Calculated properties

Q: What does transition-state theory on r2SCAN+rVV10 give for the etch step (*Si)SiH3 + HF(g) + H2O(g) → *SiH + H2O(g) + SiH3F(g) (HF breaking the last Si-Si back bond, with H2O as the proton's relay) on Si(111) surface with each topmost Si atom bonded to one H atom (1.15 nm² cell) (remark: this method missed its lab check on barriers)?
A: The log10 of the rate constant of crossing the barrier in s⁻¹ (from the adsorbed state, 25 °C) is -11.8, the log10 of the rate constant of crossing the barrier in s⁻¹ (from the adsorbed state, 250 °C) is -2.9 and the log10 of the rate constant of crossing the barrier in s⁻¹ (from the adsorbed state, 600 °C) is 1.7.

Task: estimate the PBE0-D3(BJ)//ωB97X-D3(BJ) result for the reactant complex of the gas-phase protolysis CuCl + HI → CuI + HCl (singlet) (remark: not checked against measurements).
Answer: enthalpy at 298 K relative to the separated reactants -96.9 kJ/mol

Task: estimate the HSE06-D3(BJ)//r2SCAN+rVV10 result for the reaction GaCl(g) → GaCl* (adsorption of a growth species) on clean InN(10-10) (1.61 nm² cell) (remark: not checked against measurements).
Answer: adsorption energy (negative if bound) -2.45 eV

Q: What does HSE06 on r2SCAN geometries give for a Ga atom (bonded to 4 O; 3.76 Å from the defect) at an O vacancy holding one H (charge +1; as H on metal; the missing O was bonded to 2 Ga and 1 Zn; nearest metals Ga at 1.7 Å, Zn at 1.8 Å, Ga at 2.1 Å, Zn at 3.6 Å and In at 3.6 Å) in amorphous InGaZnO4 (cooled at 3 K/ps) (remark: such values missed their lab check; a learned potential made the glass; includes a lasting rearrangement of the glass)?
A: The quadrupole coupling C_Q of ⁷¹Ga is -25.8 MHz.

Task: estimate the harmonic transition-state theory on rev-vdW-DF2 result for the reaction CH2C(CH2)N* → CH2C(CH)N* + H* on Si-terminated TaSi2(10-12) (remark: this method missed its lab check on barriers; the surface itself rearranges).
Answer: log10 of the forward rate constant in s⁻¹ (200 °C) 5.1, log10 of the forward rate constant in s⁻¹ (300 °C) 6.5, log10 of the forward rate constant in s⁻¹ (400 °C) 7.5 and log10 of the backward rate constant in s⁻¹ (300 °C, per site at unit coverages) 6.3

Q: What does r²SCAN give for Pca2₁ Hf0.5Zr0.5O2 with 3.12% Ca on cation sites, compensated by vacancies on 1.56% of O sites (stress-free, one quasi-random Zr16Hf15CaO63 cell, lowest unconstrained path found for polarization reversal in 32 formula units) (remark: not checked against measurements)?
A: The switching barrier is 43.4 meV per formula unit.

Q: What does HSE06 on r2SCAN geometries give for a Zn atom (bonded to 4 O; 3.55 Å from the defect) at interstitial H (charge +1; as a hydroxyl; nearest metals Zn at 2.4 Å, In at 2.5 Å, Zn at 2.6 Å, In at 2.6 Å and In at 2.7 Å) in amorphous In-Zn oxide (In:Zn = 1:1) (remark: such values missed their lab check; a learned potential made the glass)?
A: The quadrupole coupling C_Q of ⁶⁷Zn is -15.1 MHz.

Q: What does r2SCAN (VASP) give for H interstitial at the (111) CTB in GaAs (space group F-43m) (a rotation twin, charge +1, relative to its lowest site in the bulk on the polar fault's lower-energy side) (remark: not checked against measurements; uncertain by about 0.005 eV from the potential step across the fault)?
A: The site energy (0.1 Å from the fault's middle towards the cation face, beside 1 As) is -0.055 eV, the site energy (0.5 Å from the fault's middle towards the cation face, beside 1 As) is 0.386 eV, the site energy (1.7 Å from the fault's middle towards the anion face, beside 1 As) is -0.013 eV, the site energy (2.1 Å from the fault's middle towards the cation face, beside 1 As) is 0.365 eV, the site energy (3.2 Å from the fault's middle towards the anion face, beside 1 As) is 0.014 eV and the site energy (3.4 Å from the fault's middle towards the cation face, beside 1 As) is -0.004 eV.

Q: What does PBEsol + Boltzmann transport with a constant relaxation time give for Heusler Ni2CuSn (r2SCAN structure) (remark: the same calculation in r2SCAN missed its lab check on Hall coefficients for a constant mean free path; the lattice has imaginary phonons at 295 K in one or more functionals)?
A: The ordinary weak-field Hall coefficient at 295 K (negative if electron-like) is 0.272 ×10⁻¹⁰ m³/C.

Q: What does r2SCAN+rVV10 give for the reaction Ru(acac)2(CO)2 → C12H13O6Ru* + H* (by C-H scission; Ru(acac)2(CO)2 = bis(acetylacetonato)dicarbonylruthenium) on bare C54-TiSi2(001) (1.57 nm² cell) (remark: not checked against measurements; the slab has a lower form)?
A: The reaction energy (from the separated reactants to the adsorbed products) is -2.73 eV.

Q: What does LAK give for Re3N (space group P-6m2) (remark: not checked against measurements)?
A: The product ρλ of resistivity and mean free path (constant mean free path, along a) is 10.5 ×10⁻¹⁶ Ω m², the product ρλ of resistivity and mean free path (constant mean free path, along c) is 6.32 ×10⁻¹⁶ Ω m² and the product ρλ of resistivity and mean free path (constant mean free path, averaged over directions) is 8.59 ×10⁻¹⁶ Ω m².

Q: What does r²SCAN give for an O atom (bonded to 2 In, 1 Ga and 1 Zn; 2.91 Å from the defect) at interstitial H (charge -1; as a hydroxyl; nearest metals Ga at 2.3 Å, In at 2.4 Å, In at 2.6 Å, Zn at 2.7 Å and In at 2.9 Å) in amorphous In-Ga-Zn oxide (In:Ga:Zn = 2:1:2) (remark: such values missed their lab check; a learned potential made the glass; metals trap two of the electrons, and in HSE06 such forms are almost never as stable as charge +1)?
A: The quadrupole coupling C_Q of ¹⁷O is 1.19 MHz and the field-gradient asymmetry η is 0.80.

Q: What does rev-vdW-DF2 give for *WCl6 + *B → *WCl5 + *BCl on W(110) (remark: this method missed its lab check; only an estimate, as no saddle converged; further bonds break past the saddle)?
A: The activation barrier from the separately adsorbed reactants is 0.66 eV.

Q: What does HSE06 on r2SCAN geometries give for the recoil ejection of H from the surface of α-cristobalite SiO2(101) with 4.9 Si-CH3 per nm² (kick along the outward normal to the H atom, which has 1 H-C bond to the surface and is outermost, 1.63 nm² cell at 0 K) (remark: not checked against measurements)?
A: The frozen-atom removal energy (to take neutral H far away with every atom frozen) is 4.91 eV.

Q: What does LDA give for polar orthorhombic (Pca21) ZrO2 with Ce on 6.25% of the cation sites (clamped to the polar phase's (001) plane at -1% biaxial strain, in its own lowest orientation, one quasi-random Zr30Ce2O64 cell) (remark: not checked against measurements)?
A: The shortest edge of the pseudocubic cell is 4.993 Å, the middle edge of the pseudocubic cell is 5.097 Å and the longest edge of the pseudocubic cell is 5.177 Å.

Task: estimate the transition-state theory with Eckart tunneling on r2SCAN-D4//ωB97X-D3(BJ) result for the gas-phase reaction Hf(CH3O)3Cp + cyclo[NHSiH2NHSiH2] → Hf(NHSiH2NHSiH2(cyclo[CHCHCHCHCH]))(CH3O)3 (second reactant: a molecular model of a silazane ring of two Si; surface modeled: silicon nitride) (remark: not checked against measurements; another of the model's groups binds in the highest saddle, which may lie too low; a structure keeps a stray imaginary mode).
Answer: log10 of the rate constant in cm³ molecule⁻¹ s⁻¹ (100 °C, high-pressure limit) -24.0, log10 of the rate constant in cm³ molecule⁻¹ s⁻¹ (200 °C, high-pressure limit) -22.4, log10 of the rate constant in cm³ molecule⁻¹ s⁻¹ (300 °C, high-pressure limit) -21.3 and log10 of the rate constant in cm³ molecule⁻¹ s⁻¹ (400 °C, high-pressure limit) -20.5